Formula	Space group	System	Functional	Remark	Result
Al(C2H5)F2* → Al(C2H5)F* + F* on the Al-terminated D0₂₃ ZrAl3(110) surface	-	-	harmonic transition-state theory on RPBE//rev-vdW-DF2	-	log10(k_1/s⁻¹), forward step, T = 200 °C 9.3; log10(k_1/s⁻¹), forward step, T = 300 °C 10.0; log10(k_1/s⁻¹), forward step, T = 400 °C 10.4; log10 of the site-normalized backward rate constant in s⁻¹ at unit coverages, 300 °C 11.2; common logarithm of the reaction probability per molecule striking the surface from the gas at 300 °C 0.0
surface-hydroxylated α-Al2O3(0001) with bridge-bonded OH at an areal density of 15.3 nm⁻²	-	gain peak (mostly the O-H stretch of weakly hydrogen-bonded OH bonded to two Al; the lower in wavenumber of 2 such) in the infrared difference spectrum (after less before, reacting groups only, field normal to the surface, 20 cm-1 line width) of the step O-H* + HfBr4 → O-HfBr3* + HBr, 1.4 nm² surface cell	r2SCAN+rVV10	such values missed their lab check in r2SCAN+rVV10; the product may have lower forms	harmonic frequency 3693 cm^-1
bare Au(111) substrate	-	ordered monolayer of the thiol C11H24OS (R-SH → RS* + ½ H2, R = 11-hydroxyundecyl), molecular coverage 4.58 nm⁻², 1 per periodic cell	rev-vdW-DF2	this kind of calculation missed its lab check; without the metal adatoms that real thiolates bind; without the herringbone reconstruction	monolayer height, measured from the uncoated surface's highest atom to the molecules' highest atom with H omitted 13.4 Å
H-terminated Si(110) (apart from the reaction site)	-	band of the rock of GeH3 bonded to Ge (4 modes per cell) at the reacting site after the step Ge2H6(g) → GeH3* + GeH3* (at two bonded surface atoms (bare Ge and bare Ge)), 1.3 nm² surface cell	r2SCAN+rVV10	the product may have lower forms	lowest harmonic frequency in the band 458 cm^-1; position of the band's highest-lying mode in the harmonic approximation 480 cm^-1
reaction Ru(chd)(CO)3* → Ru(CO)3* + chd* on Al-terminated RuAl(100) precovered with 22.3 Ru per nm²	-	1.61 nm² cell, chd: 1,3-cyclohexadiene	optB88-vdW//rev-vdW-DF2	the same calculation in rev-vdW-DF2 missed its lab check on clean surfaces' barriers; the barrier may be too high, as the path starts above the reactants' lowest state; the program warned about an electronic state; the search may have missed a lower arrangement of the layer; the clean surface's value is doubtful; it binds differently on the clean surface	TS energy shift, covered minus clean surface, gas-referenced -4.15 eV
second transition-state structure of Si-N bond rupture in aqueous Si(NHSiH3)(NH2)2-NHSiH3 (Si₃N₄ cluster) by HF with added HCl	-	3 further explicit waters, etchant at 1 mol/L, its parts already together, associative path; at this point: Si-O forms	ωB97M-V/SMD//B3LYP-D4	-	Wiberg bond index (WBI) for the Si-N bond to the departing group 0.73; q_IAO(central Si) 1.76 e; q_IAO(leaving N) -1.17 e; WBI of the forming Si–O bond 0.15
SiO2(101) (α-cristobalite, 4.9 single silanols/nm²)	-	band of the O-H stretch of hydrogen-bonded OH bonded to Si (one mode per cell) at the reacting site before the step O-Hf(C5H5)2Cl* + H2O → O-Hf(C5H5)2(OH)* + HCl (earlier: HfCp2Cl2 binds at O-H and loses Cl as HCl), 1.6 nm² surface cell	DFT-PBEsol	not checked against measurements	out-of-plane IR intensity per cell 180 km/mol
thermal ALD of RhSi on Si-terminated MnP-type RhSi(011) (axes b < a < c) from [RhCl(CO)2]2, then SiH4, then H2	-	doses: 10 Pa for 2 s then 100 Pa for 10 s then 100 Pa for 10 s, with 5 s purges	a mean-field microkinetic model on RPBE//rev-vdW-DF2 (worse than guessing on published processes)	this model missed its lab check; growth from the precursor alone may be false; the model has no sink for the precursor's carbon, so any that stays limits growth; some by-products' volatility is assumed; saturation is unsure, as dense layers rebuild the surface; self-limited growth; the amount may depend on the film's assumed reach; the deposit may be partly another silicide or the metal	net number of Rh atoms deposited per unit area per cycle at 300 °C 20 atoms/nm²; net number of Si atoms deposited per unit area per cycle at 300 °C 27 atoms/nm²; net number of Rh atoms deposited per unit area per cycle at 400 °C 22 atoms/nm²; net number of Si atoms deposited per unit area per cycle at 400 °C 30 atoms/nm²
polar orthorhombic ZrO2 (space group Pca2_1) with 12.5% of the cations replaced by Sc and 6.25% by Mo	-	stress-free, single Zr26Sc4Mo2O64 special quasirandom structure, collective polarization reversal through the Pbcm intermediate with oxygen crossing the cation planes	r2SCAN+rVV10	-	V_TS per cation 32.75 Å3; theoretical bandgap (at the transition state) 1.57 eV
hexagonal La2O3	P-3m1	complex formed by a native oxygen interstitial and silicon on the lanthanum site, charge 0, spin 1/2, about C1 symmetry, nucleus: La with 7 O at 2.37 to 2.72 Å, 2.49 Å from the atom with the most spin	DD-PBE0 on HSE06 geometries	this charge is never the stable one	∫(ρ↑ − ρ↓) dV over the atom's Voronoi cell 0.018 electrons
adsorbate-free Rh(111)	-	band of the O-C stretch of CH3 bonded to O (one mode per cell) at the reacting site before the step OMe* → O* + CH3* (earlier: OMe is adsorbed alone), 1.0 nm² surface cell	r2SCAN+rVV10	such values missed their lab check in r2SCAN+rVV10	harmonic frequency 1010 cm^-1; ω_harm (D in place of H) 994 cm^-1
4H-SiC	-	complex formed by vanadium on the silicon site and fluorine on the carbon site, 4H polytype, charge +3, spin 1/2, on the quasi-cubic site of C and the quasi-cubic site of Si, about C1 symmetry, nucleus: Si with 4 C at 1.86 to 1.90 Å, 3.23 Å from the atom with the most spin	DD-PBE0 on HSE06 geometries	-	∫(ρ↑ − ρ↓) dV over the atom's Voronoi cell 0.005 electrons
a-InGaZnO (In:Ga:Zn = 2:3:1)	-	O atom (bonded to 2 Ga and 1 Zn; 2.47 Å from the defect) at interstitial H (charge +1; as a hydroxyl; nearest metals Ga at 2.5 Å, Ga at 2.6 Å, Ga at 2.6 Å, Zn at 2.7 Å and In at 2.8 Å)	DFT (r2SCAN)	not checked against measurements; a learned potential made the glass; without the cell's charged background, about 0.2 eV higher per unit of positive charge; with the core hole its sign may differ	initial-state O 1s binding energy relative to the average for oxygen in the defect-free film 0.26 eV; O 1s binding energy shift in the initial-state approximation, relative to the same atom without the defect 0.25 eV
cyclo[CH(SiI3)CHCHCHCH]* -> (Cp)* + SiI3* on Si-terminated Mo5Si3(110)	-	-	RPBE//rev-vdW-DF2	the barrier may be far too high, as the path may not begin at the reactant's lowest pose; DFT didn't follow the whole path	activation energy from the adsorbed reactant 0.76 eV; apparent activation barrier, referenced to the gas-phase reactant 0.53 eV
dissociation of adsorbed H2 into 2 adsorbed H on Mo(110) precovered with 2.3 ethylbenzene per nm²	-	1.75 nm² cell, PhEt: ethylbenzene	optB88-vdW//rev-vdW-DF2	the same calculation in rev-vdW-DF2 missed its lab check on clean surfaces' barriers; any barrier to entering the layer is left out	apparent activation barrier, referenced to the gas-phase reactant -0.29 eV
baddeleyite (ZrO2)	-	complex formed by germanium on the zirconium site and chlorine on the oxygen site, lowest-energy configuration for each charge state	hybrid DFT (HSE06)	not checked against measurements	(+1/-1) transition level above the valence band 3.91 eV; pressure derivative of the (+1/-1) level position above the valence-band maximum 13 meV/GPa; shift per unit pressure of the (+1/-1) trap depth measured from the conduction band edge, E_C − E_T -17 meV/GPa
ZnO:Cd (8.33 cat%), layered hexagonal structure with the layers fixed flat	-	in-plane cell vectors of the wurtzite phase's (0001) plane scaled by +3% biaxial strain, one special quasi-random Zn44Cd4O48 cell	DFT-PBEsol	the same calculation in HSE06 missed its lab check	theoretical bandgap (counting any defect levels) 0.80 eV
the reaction H2O* + O* → 2 OH* on Si-terminated NbSi2(10-12) precovered with 13.7 O per nm²	-	1.53 nm² cell	harmonic transition-state theory on r2SCAN+rVV10//rev-vdW-DF2	the same calculation in rev-vdW-DF2 missed its lab check on clean surfaces' barriers; the surface itself rearranges; the layer has a lower arrangement that the search missed; the layer rearranges into a higher form than its reference, and a lower one may exist; may include a further rebuilding of the surface; the barrier may be too low, as DFT didn't follow the whole path	log10 of the site-normalized backward rate constant in s⁻¹ at unit coverages, 300 °C -13.9
atomic N on the Si-terminated hexagonal MoSi2(10-11) surface	-	7 N adatoms per cell (9.8 nm⁻²), the most weakly bound one in its preferred site while the rest remain adsorbed	rev-vdW-DF2	the layer reconstructs the surface, and other reconstructions may be lower	vertical offset of N above the highest atoms of the clean substrate -0.52 Å; nearest-neighbor N–Si distance 1.78 Å; nearest-neighbor N–Mo distance 2.12 Å; d(N–N) to the nearest other atom of the adlayer 2.52 Å; net Bader charge of N -1.84 e
zinc diffusion along the (20-21)[1-210] symmetric tilt grain boundary in hexagonal close-packed ruthenium	-	-	DFT-PBEsol	the same calculation in r2SCAN missed its lab check	energy barrier for migration along [1-210] of the pair formed by Zn on a Ru site and a Ru vacancy 1.40 eV; energy barrier for migration along [10-1-4] of the pair formed by Zn on a Ru site and a Ru vacancy 2.88 eV
NbC	Fm-3m	B trapped at a vacancy of Nb	PBEsol on rescaled r2SCAN geometries	not checked against measurements	log₁₀(N_vac/N_host) for a trapped B fraction of 0.5 at T = 100 °C -47.0; log₁₀(N_vac/N_host) for a trapped B fraction of 0.5 at T = 400 °C -26.2; log₁₀(N_vac/N_host) for a trapped B fraction of 0.5 at T = 800 °C -16.6
SiO2 on Si0.5Ge0.5(001) with the in-plane lattice parameter of the Si0.5Ge0.5 fixed to that of Si	-	Si dangling bond (backed by two Si and one Ge, a centre of the Pb family) near the interface, 0.9 Å into the Si0.5Ge0.5 from interface 1, total charge 0, reaction: Si-H + H′2 → Si-H′ + HH′	r2SCAN+rVV10	one path at one site in one model; the products have a lower arrangement; the same calculation in HSE06 missed its lab check	activation energy of the reverse reaction 2.38 eV; ΔE = E_final − E_initial 0.09 eV
wurtzite GaN	P6_3mc	complex formed by sulfur on the nitrogen site and magnesium on the gallium site, lowest-energy configuration for each charge state	DFT (r2SCAN)	not checked against measurements	relaxation volume ΔV_rel of the 0 charge state 14.3 Å3; slope of the defect formation energy versus biaxial strain in the (001) plane (tensile positive) for charge state 0 -310 meV/%; strain coefficient of the formation energy for uniaxial stress along [100], tension positive, charge state q = 0 -105 meV/%
gaseous Fe(CO)3(CNMe)	-	name: tricarbonyl(methyl isocyanide)iron	G0W0@ωB97X-D3(BJ)//ωB97X-D3(BJ)	not checked against measurements; a ground state's spin is unsure	binding energy of occupied level 19, counted from the highest, with levels of like energy grouped 30.7 eV; binding energy of occupied level 20, counted from the highest, with levels of like energy grouped 33.9 eV
CH3* → CH2* + H* over Ni/Si-terminated NiSi(111) already carrying 5.2 CH3/nm²	-	supercell area of 1.16 nm²	rev-vdW-DF2	this method missed its lab check on clean surfaces' barriers; the layer rearranges into a higher form than its reference, and a lower one may exist	E_TS − E(separately adsorbed products) 0.41 eV
hydroxylated (-111)-oriented monoclinic HfO2 surface with 2.3 × 10¹⁴ terminal and 2.3 × 10¹⁴ bridging OH per cm²	-	band of the bend of OH bonded to two Hf (the 2nd highest in wavenumber of 3 such; one mode per cell) at the reacting site before the step O-H* + O-HfCl3* → (O)2HfCl2* + HCl (earlier: HfCl4 binds at O-H and loses Cl as HCl), 1.3 nm² surface cell	DFT-PBEsol	not checked against measurements	out-of-plane IR intensity per cell 12 km/mol
a-InGaZnO (In:Ga:Zn = 4:1:1)	-	In atom (with a share of the trapped electrons; neighbours O at 2.08, 2.18, 2.21 and 2.23 Å; nearest metal In at 2.99 Å; 1.88 Å from the defect) at an O vacancy with one H 4.0 Å away (charge -1; as H on metal; the missing O was bonded to 4 In; the metals nearest to the vacant site are In at 1.7 Å, In at 1.9 Å, In at 2.0 Å, Zn at 3.7 Å and Ga at 3.8 Å)	LAK ΔSCF on r2SCAN geometries	not checked against measurements; a learned potential made the glass; metals trap two of the electrons, and in HSE06 such forms are almost never as stable as charge +1; without the cell's charged background, about 0.2 eV higher per unit of positive charge	In 3d core-level binding energy shift relative to the In average in the defect-free film 0.06 eV
In_4 on clean β-Mo2N(001)	-	no chemical reaction with the support	DFT-PBEsol	the same calculation in r2SCAN+rVV10 missed its lab check	energy of the heaped or upright form relative to the flat-lying form 0.71 eV
hawleyite (CdS)	-	gold on the cadmium site	hybrid DFT (HSE06)	spin-orbit coupling matters here, and is left out; less sure for a partly filled d or f shell	(+2/0) transition level above the valence band 0.33 eV; (+2/0) transition level below the conduction band 1.78 eV; acceptor ionization energy (0/-1) 0.91 eV; (0/-1) acceptor level below the conduction band 1.19 eV
B3-type AlN with cation-site occupancies of 16.7% In and 16.7% Gd	-	zero pressure, one Al32In8Gd8N48 SQS	HSE06 on r2SCAN+rVV10 geometries	not checked against measurements	relative energy (wurtzite phase = 0) 46.4 meV per formula unit
bare Ir(111)	-	band of the up-and-down vibration of H bonded to three Ir (mixed with the in-plane vibration of H bonded to three Ir; 2 modes per cell) at the reacting site after the step SiH3* → SiH2* + H* (earlier: SiH4 dissociates at its bond to H), 1.0 nm² cell	rev-vdW-DF2	not checked against measurements; one H had left the Si atom beforehand, which the equation doesn't show; the product may have lower forms	out-of-plane IR intensity per cell 1.0 km/mol
adsorbate-free Co(0001)	-	band of the C-C stretch of CH3 bonded to C (mixed with the rock of CH3 bonded to C; skeletal bend at S bonded to C and three Co; one mode per cell) at the reacting site after the step EtSH → SEt* + H* (EtSH dissociates at a bond to H), 0.8 nm² surface cell	rev-vdW-DF2	not checked against measurements; the product may have lower forms	out-of-plane IR intensity per cell 0.7 km/mol